Simulation summary

Crystal & Symmetry & System & observed & Theory & Remark & Result \\
\hline
DyGaO3 & Ia-3 & - & - & r2SCAN & - & shear modulus G 78 GPa; Young's modulus 202 GPa \\
Al2BiYO6 & Pmc2_1 & sodium in an interstitial position (Na_i) & - & r2SCAN, against HSE06's band edges & - & donor ionisation energy (EC − ED) 1.15 eV; depth of the defect's deepest level from the nearer band edge 1.15 eV \\
dolomite-type MgSnB2O6 & - & - & - & r2SCAN & - & r2SCAN electronic dielectric constant 3.17 \\
SnRu2Zr3LaBaS & P4/nmm & (001) face & - & r2SCAN & - & E_surf 0.36 J/m2 \\
aktashite (Hg3Cu6As4S12) & - & - & density = 5.5 g/cm³ (aktashite, experimental density) & HSE06 & - & calculated direct gap Eg^dir 1.53 eV; calculated E_gap with SO coupling 1.53 eV; ρ_calc 5.32 g/cc; formation energy with respect to competing phases 16 meV/atom \\
Re3VSc2 & R-3m & - & - & r2SCAN & - & shear modulus G 79 GPa; Young's modulus 209 GPa \\
MoTiC2 & I4_1/amd & hydrogen in an interstitial position (H_i) & - & r2SCAN & - & binding energy of a single interstitial H atom -1.40 eV; ΔV on adding one H atom 5.6 Å3; net spin moment change of the simulation cell after inserting one hydrogen atom 0.00 μ_B \\
Sr7Na2O8 & P-3m1 & (0001) face & - & r2SCAN+rVV10 & - & electron affinity (semilocal DFT) -0.76 eV; ionisation energy I at the semilocal level 2.61 eV \\
LuCu16B15S32 & P-4 & - & - & B3LYP & - & magnetization M 0.00 μ_B/atom \\
ZrTe3 (zirconium tritelluride) & P-3m1 & - & ZrTe3 (monoclinic, P21/m): band gap = 0 eV (a metal, no gap) & r2SCAN+rVV10 & - & calculated bandgap 0.42 eV \\
Al5As3S3 & I2_12_12_1 & (031) face & - & r2SCAN+rVV10 & - & E_surf 0.86 J/m2 \\
In2K6NHS5 & P1 & - & - & r2SCAN+rVV10 & - & self-trapping energy for holes 0.50 eV; ε_STH − ε_VBM 1.39 eV \\
Ta4BeSi3As4 & Pm & (20-1) surface & - & r2SCAN & - & E_surf 1.72 J/m2 \\
V12O13 & P-1 & - & - & HSE06 & - & ΔEf -2.52 eV per atom \\
MgCsSiTe3 & Pbcn & - & - & r2SCAN+rVV10 & - & cell volume per atom 37.0 Å³/atom \\
InSbO4 (indium antimonate) & I4_1md & - & - & HSE06 & - & calculated direct gap Eg^dir 2.21 eV; calculated E_gap with SO coupling 2.21 eV \\
Pt11Ge6 & Amm2 & (101) face & - & r2SCAN & - & E_surf 1.19 J/m2 \\
Mg11InSe4S8 & P1 & - & - & r2SCANh & - & calculated E_gap with SO coupling 1.63 eV; formation energy with respect to competing phases 74 meV/atom \\
ZrIn3Sc2CuNa4S12 & C2/m & - & - & r2SCAN & - & r2SCAN electronic dielectric constant 6.67 \\
Lu2Ge2O7 (lutetium pyrogermanate) & Pnma & - & - & r2SCAN & - & shear modulus G 63 GPa; Young's modulus 159 GPa \\
Pb2ScZr4N4 & P-3m1 & no spin & - & r2SCAN & - & cell volume per atom 16.4 Å³/atom \\
SnRaO3 & P6_3/mmc & - & - & r2SCAN+rVV10 & - & compression modulus 142 GPa \\
Tl2Pd2O7 & Fd-3m & - & - & r2SCAN & - & magnetization M 0.00 μ_B/atom \\
Pb2GeSe4O12 & P2_1/c & - & Pb2GeSe4O12 (monoclinic): band gap = 4.1 eV & G0W0 with spin-orbit coupling & - & calculated bandgap 5.25 eV \\
SnAl7Zn7AuP8S8 & R3m & - & - & r2SCANh & - & ΔEf -0.80 eV per atom \\
SnTi2HfC2Sb & P2/m & - & - & r2SCAN & - & magnetization M 0.00 μ_B/atom \\
ordered PbZr0.4Ti0.6O3 & Pmm2 & - & - & HSE06 & - & ΔEf -2.43 eV per atom \\
InBrF2 & P3_221 & (0001) face & - & band alignment in G0W0 (on r2SCAN's bands) & a learned potential puts a cut that couldn't be used 0.06 J/m² lower & G₀W₀ ionisation potential (IP) 10.47 eV; G0W0 electron affinity of the most stable surface 6.32 eV \\
Y3Co8Ge & P63/mmc & compare: mixture & - & PBEsol against the same mixture relaxed again & - & PBEsol energy relative to the mixture of competing phases 12 meV/atom \\
beta-copper gallium oxide & - & - & - & r2SCAN & - & r2SCAN electronic dielectric constant 5.69 \\
BaNb3Te3 & P63/m & - & - & r2SCAN+rVV10, for its lowest face & - & surface formation energy per unit area 0.27 J/m2; WF 3.57 eV \\
Zn4B6O13 & I-43m & - & - & r2SCAN & - & ΔEf -2.31 eV per atom \\